Ru(CO)2⁻ + NH3 channel of dissociative attachment to Ru(CO)2(NH3) in the gas phase / B2GP-PLYP-D3(BJ)//ωB97X-D3(BJ) (remark: not checked against measurements) / thermochemical threshold energy at 0 K 0.17 eV
gas-phase dissociative electron attachment e⁻ + Ta(NtBu) → Ta + NtBu⁻ / r2SCAN-D4//ωB97X-D3(BJ) (remark: not checked against measurements; an atom's spin-orbit lowering may be too small) / thermochemical threshold energy at 0 K 5.43 eV
MoO2Cl2⁻ + H2O channel of dissociative attachment to MoO2Cl2(OH2) in the gas phase / B2GP-PLYP-D3(BJ)//ωB97X-D3(BJ) (remark: not checked against measurements) / thermochemical threshold energy at 0 K -2.02 eV
dissociative electron ionisation of an isolated GeFBr molecule giving neutral GeF, Br⁺ and 2 outgoing electrons / ωB97M-V//ωB97X-D3(BJ) (remark: not checked against measurements) / thermochemical threshold energy at 0 K 15.23 eV
the gas-phase dissociative ionization e⁻ + Zn(NHMe) → Zn⁺ + NHMe + 2 e⁻ / ωB97M-V//ωB97X-D3(BJ) (remark: not checked against measurements) / thermochemical threshold energy at 0 K 10.04 eV
gas-phase dissociative electron attachment e⁻ + SiMe3Et → SiMe2Et + CH3⁻ / PBE0-D3(BJ)//ωB97X-D3(BJ) (remark: not checked against measurements) / thermochemical threshold energy at 0 K 3.86 eV
electron-impact fragmentation of IrCl2(OH) gas into the cation IrCl(OH)⁺ and the atomic anion Cl⁻ / CCSD(T)//ωB97X-D3(BJ) (remark: not checked against measurements; a ground state's spin is unsure) / thermochemical threshold energy at 0 K 8.56 eV
dissociative ionization of gaseous CoI(CO)3 to CoI(CO)2⁺ + CO + 2e⁻ by electron impact / ωB97M-V//ωB97X-D3(BJ) (remark: not checked against measurements; a ground state's spin is unsure) / thermochemical threshold energy at 0 K 9.26 eV
gas-phase dissociative ionization e⁻ + Ta(O)H(OiPr)2 → TaH(OiPr)2⁺ + O + 2 e⁻ / ωB97M-V//ωB97X-D3(BJ) (remark: not checked against measurements) / thermochemical threshold energy at 0 K 14.25 eV
gas-phase dissociative electron attachment e⁻ + BeMe2 → BeMe + CH3⁻ / CCSD(T)//ωB97X-D3(BJ) (remark: not checked against measurements) / thermochemical threshold energy at 0 K 3.95 eV
gas-phase dissociative electron attachment e⁻ + ZrMeCl2 → ZrMeCl + Cl⁻ / B2GP-PLYP-D3(BJ)//ωB97X-D3(BJ) (remark: not checked against measurements; a ground state's spin is unsure) / thermochemical threshold energy at 0 K 1.92 eV
dissociative ionization of gaseous TaO(OH)3 to TaO(OH)2⁺ + OH + 2e⁻ by electron impact / PBE0-D3(BJ)//ωB97X-D3(BJ) (remark: not checked against measurements) / thermochemical threshold energy at 0 K 13.13 eV
electron-impact fragmentation of InHBr2 gas into the cation InBr2⁺ and the atomic anion H⁻ / B2GP-PLYP-D3(BJ)//ωB97X-D3(BJ) (remark: not checked against measurements) / thermochemical threshold energy at 0 K 9.95 eV
electron-impact fragmentation of Mg(CF3)Cl gas into the cation Mg(CF3)⁺ and the atomic anion Cl⁻ / CCSD(T)//ωB97X-D3(BJ) (remark: not checked against measurements) / thermochemical threshold energy at 0 K 8.77 eV
electron-impact polar dissociation of BeBr gas to Br⁻ + Be⁺ / ωB97M-V//ωB97X-D3(BJ) (remark: not checked against measurements) / thermochemical threshold energy at 0 K 8.82 eV
gas-phase dissociative ionization e⁻ + InMe(SH) → In(SH) + CH3⁺ + 2 e⁻ / PBE0-D3(BJ)//ωB97X-D3(BJ) (remark: not checked against measurements) / thermochemical threshold energy at 0 K 10.85 eV
gas-phase dissociative electron attachment e⁻ + Ir(MeCp)(C2H4) → Ir(C2H4)⁻ + MeCp / PBE0-D3(BJ)//ωB97X-D3(BJ) (remark: not checked against measurements; a ground state's spin is unsure) / thermochemical threshold energy at 0 K 3.28 eV
gas-phase dissociative electron attachment e⁻ + SiMe3(OAc) → SiMe3 + OAc⁻ / ωB97M-V//ωB97X-D3(BJ) (remark: not checked against measurements) / thermochemical threshold energy at 0 K 2.18 eV
the gas-phase dissociative ionization e⁻ + Mo(O)H → MoH⁺ + O + 2 e⁻ / B2GP-PLYP-D3(BJ)//ωB97X-D3(BJ) (remark: not checked against measurements) / thermochemical threshold energy at 0 K 13.63 eV
electron-induced ion-pair dissociation of gaseous Pt(C2H4)(CO)2 into CO⁺ and Pt(C2H4)(CO)⁻ / ωB97M-V//ωB97X-D3(BJ) (remark: not checked against measurements) / thermochemical threshold energy at 0 K 14.87 eV
the gas-phase dissociative electron attachment e⁻ + Mn(CO)3 → Mn(CO)2⁻ + CO / PBE0-D3(BJ)//ωB97X-D3(BJ) (remark: not checked against measurements; a ground state's spin is unsure) / thermochemical threshold energy at 0 K 0.24 eV
gas-phase ion-pair formation e⁻ + IrCp(CO)(PF3) → IrCp(CO)⁺ + PF3⁻ + e⁻ / PBE0-D3(BJ)//ωB97X-D3(BJ) (remark: not checked against measurements) / thermochemical threshold energy at 0 K 10.18 eV
gas-phase ion-pair formation e⁻ + Si(nPr) → Si⁻ + nPr⁺ (rearranged) + e⁻ / CCSD(T)//ωB97X-D3(BJ) (remark: not checked against measurements) / thermochemical threshold energy at 0 K 8.69 eV
gas-phase ion-pair dissociation e⁻ + C2F5CH2OH → CF3CFCH2OH⁺ (rearranged) + F⁻ + e⁻, parent molecule: 2,2,3,3,3-pentafluoro-1-propanol / B2GP-PLYP-D3(BJ)//ωB97X-D3(BJ) (remark: not checked against measurements) / thermochemical threshold energy at 0 K 9.93 eV
ionizing electron collision that splits a free ScF molecule to give F + Sc⁺ + 2e / B2GP-PLYP-D3(BJ)//ωB97X-D3(BJ) (remark: not checked against measurements) / thermochemical threshold energy at 0 K 12.59 eV
RuCl3⁻ + OH channel of dissociative attachment to RuCl3(OH) in the gas phase / PBE0-D3(BJ)//ωB97X-D3(BJ) (remark: not checked against measurements) / thermochemical threshold energy at 0 K -1.08 eV
the gas-phase dissociative ionization e⁻ + GeMe3Br → GeMe3 + Br⁺ + 2 e⁻ / r2SCAN-D4//ωB97X-D3(BJ) (remark: not checked against measurements) / thermochemical threshold energy at 0 K 15.67 eV
the gas-phase dissociative ionization e⁻ + Pd(PMe3) → Pd + PMe3⁺ + 2 e⁻ / B2GP-PLYP-D3(BJ)//ωB97X-D3(BJ) (remark: not checked against measurements) / thermochemical threshold energy at 0 K 9.91 eV
electron-impact polar dissociation of HfO gas to O⁻ + Hf⁺ / PBE0-D3(BJ)//ωB97X-D3(BJ) (remark: not checked against measurements; includes a large, rough spin-orbit shift; an atom's spin-orbit lowering may be too small) / thermochemical threshold energy at 0 K 13.37 eV
the gas-phase dissociative electron attachment e⁻ + YBr2(NH2) → YBr(NH2) + Br⁻ / CCSD(T)//ωB97X-D3(BJ) (remark: not checked against measurements) / thermochemical threshold energy at 0 K 1.49 eV
gas-phase dissociative electron attachment e⁻ + Ga(SiMe3)Cl2 → GaCl2 + SiMe3⁻ / ωB97M-V//ωB97X-D3(BJ) (remark: not checked against measurements) / thermochemical threshold energy at 0 K 2.27 eV
electron ionization of gaseous Mo(CO)4(N2) with neutral loss of Mo(CO)3(N2) to leave CO⁺ and 2 free electrons / PBE0-D3(BJ)//ωB97X-D3(BJ) (remark: not checked against measurements) / thermochemical threshold energy at 0 K 15.64 eV